Simulation summary

When Ta2LuYN4O2 (Fmm2) is calculated with WC, the reciprocal of the direction-averaged inverse hole effective mass is 0.322 m0.
When B19 TiPt (Pmma) (+4.5% uniaxial strain along [010], other dimensions held) is calculated with SG4, the electronic density of states near the Fermi level (within about 0.2 eV) is 1.180 states/eV per atom, the average vF is 2.731 10⁵ m/s, the elastic strain energy is 32.92 meV atom⁻¹ and the σ_uniaxial (tensile > 0) is 14.27 GPa.
When CH3BrClF (Pnma) is calculated with r2SCAN+rVV10, the reciprocal of the direction-averaged inverse hole effective mass is 1.633 m0.
When Zr3Cd2O8 (C2/m) (+1% biaxial strain in the (010) plane) is calculated with PBEsol, the volume is 14.3 Å³ per atom.
When Pd2AuBi4 (R-3m) (at 1 GPa) is calculated with PBEsol, the volume is 24.2 Å³ per atom.
We ran r2SCAN+D3(BJ) on C6H5ClN2 (P-1) (remark: doubtful) and found that its effective mass of electrons is 6.60 m0.
We ran r2SCAN-L on Al3Ga3N5P (Pmm2) (-1.5% uniaxial strain along [010], other dimensions held) and found that its computed bandgap is 0.00 eV.
When CS14 (R-3m) (at 1 GPa) is calculated with r2SCAN+D3(BJ), the reciprocal of the direction-averaged inverse hole effective mass is 2.468 m0.
When Co2CuAl4 (R-3m) is calculated with MACE-MPA-0 (machine-learned potential), the lowest optical-branch frequency at the BZ center (negative for an imaginary mode) is 116.3 cm^-1.
When MnFeGe2 (P4/mmm) is calculated with N12, the electronic density of states near the Fermi level (within about 0.2 eV) is 0.759 states/eV per atom, the average vF is 2.986 10⁵ m/s, the spin polarization ratio near the Fermi energy is -38.42 % and the maximum site-projected spin moment is 0.633 Bohr magnetons.
We ran AM05 on anhydrous phase B (Mg14Si5O24) (+2% biaxial strain in the (001) plane, other dimensions held) and found that its elastic strain energy is 8.568 meV atom⁻¹ and its direction-averaged in-plane stress σip (positive for tension) is 6.569 GPa.
We ran LDA on C2N2O (Pbca) and found that its reciprocal of the direction-averaged inverse hole effective mass is 2.442 m0.
We ran MS2 on Ir7Ti (Fm-3m) (remark: doubtful: it includes the strain energy of another functional's geometry) and found that its enthalpy of formation is -0.36 eV/atom.
We ran PBEsol+DMFT on Ta5Ti2 (R-3m) and found that its max. long-lived d moment (PM state) is 0.271 Bohr magnetons, its largest instantaneous d-shell magnetic moment is 1.626 Bohr magnetons and its quasiparticle mass enhancement is 1.095.
When C4H5N3O2 (P1) (at 1.5 GPa) is calculated with HSE06+D3(BJ), the lowest optical-branch frequency at the BZ center (negative for an imaginary mode) is 86.66 cm^-1.
When TiSnCl6 (Fm-3m) is calculated with LDA, the volume is 32.3 Å³ per atom.
We ran PBEsol on Ba6Re2N6O (R-3) and found that its enthalpy of formation is -1.02 eV/atom.
We ran SevenNet-0 (machine-learned potential) on Al2NiRu (P4/mmm) and found that its volume is 13.0 Å³ per atom.
When Cr3Cu2SbS8 (R-3m) is calculated with r²SCAN, the polycrystalline shear wave velocity is 3.233 km s⁻¹ and the Debye temperature ΘD from the average sound velocity is 409.7 K.
We ran mBEEF on BaFeTeO6 (P312) and found that its effective mass of electrons is 3.05 m0.
When kesterite copper zinc tin selenide (-1% uniaxial strain along [100]) is calculated with PBEsol, the elastic strain energy is 0.308 meV atom⁻¹ and the σ_uniaxial (tensile > 0) is -0.408 GPa.
We ran r2SCAN+D3(BJ) on Zr4S2Se5Te (P3m1) (-1.5% biaxial strain in the (0001) plane) and found that its electronic density of states near the Fermi level (within about 0.4 eV) is 0.185 states/eV per atom, its elastic strain energy is 5.225 meV atom⁻¹ and its direction-averaged in-plane stress σip (positive for tension) is -2.072 GPa.
When carbon bisulfide (CS2) (P4_2/mnm) is calculated with LDA, the effective mass of electrons is 0.80 m0.
We ran PET-OMat-S (machine-learned potential) on Ni2AgCu5 (C2/m) (+2% biaxial strain in the (010) plane, other dimensions held) and found that its elastic strain energy is 9.594 meV atom⁻¹ and its direction-averaged in-plane stress σip (positive for tension) is 5.922 GPa.